DFT results

tetragonal copper germanide Cu₃Ge in I4/mmm, tetragonal was studied in DFT-PBEsol, where its DOS within ~0.2 eV of EF equals 0.267 states/eV per atom, its average Fermi velocity equals 8.336 10⁵ m/s, its ħω_p (directional average) equals 7.014 eV, its Drude ħω_p (ab-plane component) equals 7.463 eV, its c-axis Drude plasma frequency equals 6.017 eV and its mean ρ0 × λ over crystal directions equals 9.511 10⁻¹⁶ Ω m².
In2SnPb in I-4m2 (+2% uniaxial strain along [010]) was studied in DFT-HSE06, where its DOS within ~0.2 eV of EF equals 0.471 states/eV per atom and its uniaxial stress σ (positive in tension) equals 0.173 GPa.
orthorhombic LaPd₂SbAs in Cmcm, orthorhombic (with the lattice vectors of LaMn₂SbAs) was studied in rev-vdW-DF2, where its DOS within ~0.2 eV of EF equals 0.741 states/eV per atom.
tetragonal Zr-Ni-Al compound ZrNi₆Al in P4/mmm, tetragonal was studied in DFT-PBEsol, where its DOS within ~0.2 eV of EF equals 0.751 states/eV per atom.